Simulation summary

r2SCAN run on wurtzite CdSe (P6_3mc, No. 186) finished: hole Fröhlich coupling constant = 1.1, electron polaron coupling constant α = 0.39
r2SCAN run on Cd1 S1 Se4 Zn4 (Imm2, No. 44) finished: hole Fröhlich coupling constant = 0.93, electron polaron coupling constant α = 0.42
r2SCAN run on B4 C1 (Cm, No. 8) finished: hole Fröhlich coupling constant = 0.19, electron polaron coupling constant α = 0.24
r2SCAN run on Ir1 N2 (P2_1/c, No. 14) finished: hole Fröhlich coupling constant = 0.027, electron polaron coupling constant α = 0.057
r2SCAN run on Ge2 In1 O8 Ta1 (I-4m2, No. 119) finished: hole Fröhlich coupling constant = 4.6, electron polaron coupling constant α = 1.4
r2SCAN run on ottemannite Sn2S3 (Pnma) finished: hole Fröhlich coupling constant = 1.4, electron polaron coupling constant α = 1.4
r2SCAN run on As4 Be1 Cd1 Ge2 (I-4, No. 82) finished: hole Fröhlich coupling constant = 0.10, electron polaron coupling constant α = 0.087
r2SCAN run on 3R-AgAlO2 finished: hole Fröhlich coupling constant = 1.8, electron polaron coupling constant α = 1.0
r2SCAN run on Y3CuGeS7 (P63) finished: hole Fröhlich coupling constant = 1.7, electron polaron coupling constant α = 1.3
r2SCAN run on delafossite CuGaO2 (R-3m) finished: hole Fröhlich coupling constant = 1.7, electron polaron coupling constant α = 0.75
r2SCAN run on CaF2 (Fm-3m) finished: hole Fröhlich coupling constant = 7.9, electron polaron coupling constant α = 3.5
r2SCAN run on Al2 Fe3 Si3 (P-1, No. 2) finished: hole Fröhlich coupling constant = 0.26, electron polaron coupling constant α = 0.55